the gas-phase reaction Al(N(CH3)2)F2 → Al(N(CH3)2)F + F | CCSD(T)//PBE0-D3(BJ) (remark: not checked against measurements) | reaction enthalpy at 298 K 658.3 kJ/mol
gas-phase reaction MoOBr → MoBr + O | optB88-vdW//PBE0-D3(BJ) (remark: not checked against measurements) | reaction enthalpy at 298 K 665.0 kJ/mol
the gas-phase insertion Ta(CH3)3Cl2 + SiH2 → Ta(SiH2CH3)(CH3)2Cl2 | ωB97M-V//ωB97X-D3(BJ) (remark: this method missed its lab check on transition metals' reaction enthalpies) | reaction enthalpy at 298 K -221.8 kJ/mol | Gibbs energy of reaction at 100 °C and 1 bar -166.3 kJ/mol | Gibbs energy of reaction at 200 °C and 1 bar -151.4 kJ/mol | Gibbs energy of reaction at 300 °C and 1 bar -136.6 kJ/mol | Gibbs energy of reaction at 400 °C and 1 bar -121.9 kJ/mol
gas-phase reaction In(OMe)3 + NH3 → In(NH2)(OMe)2 + MeOH | ωB97M-V//PBE0-D3(BJ) (remark: not checked against measurements) | reaction enthalpy at 298 K 8.0 kJ/mol | Gibbs energy of reaction at 298 K and 1 bar 2 kJ/mol | Gibbs energy of reaction at 500 K and 1 bar -4 kJ/mol | Gibbs energy of reaction at 700 K and 1 bar -11 kJ/mol
the gas-phase reaction Si(CH3)3(OCH3) + Si(NH2)4 → Si(CH3)3(NHSi(NH2)3) + CH3OH, second reactant: a molecular model of an amino group; surface modeled: silicon nitride | CCSD(T)//ωB97X-D3(BJ) (remark: not checked against measurements) | reaction enthalpy at 298 K 35.8 kJ/mol
gas-phase reaction Sb(NEtMe)3 + H2O → Sb(NEtMe)2(OH) + HNEtMe | CCSD(T)//PBE0-D3(BJ) (remark: not checked against measurements) | reaction enthalpy at 298 K -22.5 kJ/mol
gas-phase reaction Al(CH3)I2 → AlI2 + CH3 | rev-vdW-DF2//PBE0-D3(BJ) (remark: not checked against measurements) | reaction enthalpy at 298 K 311.7 kJ/mol
gas-phase reaction MoO2I2 + H2 → MoO2HI + HI | CCSD(T)//PBE0-D3(BJ) (remark: not checked against measurements) | reaction enthalpy at 298 K 128.3 kJ/mol
gas-phase reaction ZnCl(NHtBu) → ZnCl(NH2) + Me2C=CH2 | ωB97M-V//PBE0-D3(BJ) (remark: not checked against measurements) | reaction enthalpy at 298 K 61.5 kJ/mol | Gibbs energy of reaction at 298 K and 1 bar 10 kJ/mol | Gibbs energy of reaction at 500 K and 1 bar -26 kJ/mol | Gibbs energy of reaction at 700 K and 1 bar -62 kJ/mol
the gas-phase reaction PtMe2(cod) + SiH4 → PtHMe(cod) + SiH3Me, cod: 1,5-cyclooctadiene | ωB97M(2)//PBE0-D3(BJ) (remark: not checked against measurements) | reaction enthalpy at 298 K -29.4 kJ/mol
gas-phase reaction TaCl4(OtBu) → TaCl4(OH) + Me2C=CH2 | CCSD(T)//PBE0-D3(BJ) (remark: not checked against measurements) | reaction enthalpy at 298 K 100.8 kJ/mol
gas-phase reaction Al(CH3)ClI → AlClI + CH3 | ωB97M-V//PBE0-D3(BJ) (remark: not checked against measurements) | reaction enthalpy at 298 K 349.0 kJ/mol